Computed values

In experiments on Ag (Fm-3m), the vacancy formation energy is 1.04 eV (quenched-in resistivity). At the SevenNet-l3i5 (machine-learned potential) level, a neutral Ag vacancy in Ag [Fm-3m] (27-atom cell, from the pure elements) shows a formation energy of 0.77 eV.
According to WC, a neutral vacancy on the Al sublattice (V$_\text{Al}$) (site 2 of 2) in Ga$_2$AlN$_3$ [P3m1, #156] (48-atom simulation cell, with respect to the elemental phases) (remark: doubtful: it includes the strain energy of another functional's geometry) has a formation energy of 9.43 eV.
According to r²SCAN, a neutral Sn interstitial in Ge3Sn [P-4m2] (32-atom cell, Ge-rich) (remark: doubtful: it includes the strain energy of another functional's geometry) has a formation energy of 3.40 eV.
At the LDA level, a neutral W-on-Hf antisite in HfW3Al2C2 [P3m1] (32-atom cell, from the pure elements) shows a formation energy of 1.48 eV.
According to PBE, neutral antisite P on the As sublattice (P$_\text{As}$) in InGaPAs [Pmm2, #25] (32-atom simulation cell, with respect to the elemental phases) (remark: doubtful: it includes the strain energy of another functional's geometry) has a formation energy of -0.15 eV.
At the PBEsol level, a neutral vacancy on the Na sublattice (V$_\text{Na}$) in Na$_3$SbO$_3$ [I-43m, #217] (28-atom simulation cell, with respect to the elemental phases) shows a formation energy of 3.23 eV.
At the PBEsol level, a neutral Ti-on-Ta antisite in TiTaSi4 [F222] (36-atom cell, from the pure elements) shows a formation energy of -0.37 eV.
At the PET-OMat-S+D3(BJ) (machine-learned potential) level, a neutral W vacancy (site 2 of 4) in W4SSe7 [P3m1] (36-atom cell, from the pure elements) shows a formation energy of 4.28 eV.
At the LDA level, neutral antisite Bi on the Te sublattice (Bi$_\text{Te}$) (site 1 of 4) in SnBi$_4$Te$_7$ [P-3m1, #164] (36-atom simulation cell, with respect to the elemental phases) shows a formation energy of 1.11 eV.
At the PBEsol level, a neutral vacancy on the Os sublattice (V$_\text{Os}$) in K$_2$OsBr$_6$ [Fm-3m, #225] (36-atom simulation cell, with respect to the elemental phases) shows a formation energy of 3.07 eV.
At the r²SCAN level, a neutral Pb vacancy (8-fold site) in PbHfO3 [Pbam] (40-atom cell, from the pure elements) (remark: doubtful: it includes the strain energy of another functional's geometry) shows a formation energy of 4.71 eV.
According to LDA, neutral interstitial H (H$_\text{i}$) in Hf$_6$C$_5$ [C2/m, #12] (33-atom cell, C-rich growth conditions) (remark: doubtful: it includes the strain energy of another functional's geometry) has a formation energy of -1.26 eV.